Calculated properties

[r2SCAN+rVV10//rev-vdW-DF2] the reaction Mo(acac)* + H* → Mo* + Hacac* on Mo(321), Hacac: acetylacetone (enol), acac: acetylacetonate (remark: the same calculation in rev-vdW-DF2 missed its lab check; a much lower path may exist; only an estimate, as no saddle converged): activation barrier from the separately adsorbed reactants = 2.88 eV
[RPBE//rev-vdW-DF2] HI(a) + O(a) → OH(a) + I(a) on Rh(111) (remark: a lower minimum lies just before the saddle): activation barrier from the separately adsorbed reactants = 0.11 eV
[RPBE//rev-vdW-DF2] the reaction Ru(PhEt)(chd)* + O* → Ru(PhEt)* + cyclo[CH(O)CH2CH2CHCHCH]* on Ru(10-15), PhEt: ethylbenzene, chd: 1,3-cyclohexadiene (remark: a bond is so stretched that an adsorbate may be little more than its pieces; the barrier may be far too high, as the path may not begin at the reactant's lowest pose; the path may not begin at the reactant's pose; DFT didn't follow the whole path): activation barrier from the separately adsorbed reactants = 3.44 eV
[optB88-vdW//rev-vdW-DF2] the reaction Ir(EtCp)* + H* → Ir* + EtCpH* on Ir(211), EtCpH: 1-ethylcyclopentadiene (remark: the same calculation in rev-vdW-DF2 missed its lab check; the saddle is only one stage's, and another may be higher; DFT didn't follow the whole path): activation barrier from the separately adsorbed reactants = 1.49 eV